1. GeSc2Se4 in I-4m2: GGA-PBE density 4.767 g/cm³, mean distance to the nearest neighbour 2.693 Å, lattice constant a 5.512 Å, lattice constant c 10.97 Å, mean distance from the Se site to its first shell of neighbours 2.747 Å
2. Zr2SnSrO6 in Pmm2: GGA-PBE density 5.434 g/cm³, mean distance to the nearest neighbour 2.138 Å, lattice constant a 4.116 Å, lattice constant b 8.314 Å, lattice constant c 4.329 Å, mean distance from the Sn site to its 4 nearest neighbours 2.371 Å
3. RuCu in Cmmm: GGA-PBEsol density 10.69 g/cm³, mean distance to the nearest neighbour 2.551 Å, lattice constant a 2.693 Å, lattice constant b 4.333 Å, lattice constant c 4.381 Å, mean distance from the Ru site to its 14 nearest neighbours 2.729 Å
4. cubic SrTiO3 in Pm-3m: GGA-PBEsol density 5.182 g/cm³, mean distance to the nearest neighbour 2.105 Å, lattice constant a 3.888 Å, mean distance from the Sr site to its 12 nearest neighbours 2.750 Å [measured: density = 5.13 g/cm³ (synthetic), a = 3.9 Å (cubic perovskite, ceramic, 298 K, powder XRD)]
5. In4CdMgTe8 in F-43m: r²SCAN density 5.758 g/cm³, mean distance to the nearest neighbour 2.876 Å, lattice constant a 12.31 Å, mean distance from the Te site to its 4 nearest neighbours 2.946 Å
6. KBiHf2O6 in Fm-3m: r²SCAN density 8.490 g/cm³, mean distance to the nearest neighbour 2.216 Å, lattice constant a 8.186 Å, mean distance from the K site to its 12 nearest neighbours 2.894 Å
7. rock salt silver chloride, (001) biaxial strain, ε = -0.5%: LDA density 6.225 g/cm³, mean distance to the nearest neighbour 2.664 Å, shortest distance from Cl to its first shell of neighbours 2.664 Å, longest distance from Cl to its first shell of neighbours 2.693 Å, strain normal to the (001) plane 0.605 % [measured: unstrained AgCl (cerargyrite, Fm-3m): density = 5.6 g/cm³]
8. WSnK2O6 in Fm-3m: r²SCAN density 6.228 g/cm³, mean distance to the nearest neighbour 2.119 Å, lattice constant a 7.981 Å, mean distance from the K site to its first shell of neighbours 2.823 Å
9. In4As3Sb in Amm2: GGA-PBEsol density 5.608 g/cm³, mean distance to the nearest neighbour 2.660 Å
10. Ga4AlSb5 in I-4m2: GGA-PBE density 5.056 g/cm³, mean distance to the nearest neighbour 2.692 Å, lattice constant a 4.405 Å, lattice constant c 30.97 Å, mean distance from the Sb site to its 4 nearest neighbours 2.692 Å
11. Ti2SrCaO6 in Amm2: GGA-PBEsol density 4.541 g/cm³, mean distance to the nearest neighbour 2.012 Å, lattice constant a 7.716 Å, lattice constant b 5.479 Å, lattice constant c 5.526 Å, mean distance from the Ca site to its 12 nearest neighbours 2.739 Å
12. Li2ClBr in Amm2: GGA-PBEsol density 2.756 g/cm³, mean distance to the nearest neighbour 2.558 Å, lattice constant a 3.596 Å, lattice constant b 3.451 Å, lattice constant c 12.55 Å, mean distance from the Li site to its first shell of neighbours 2.857 Å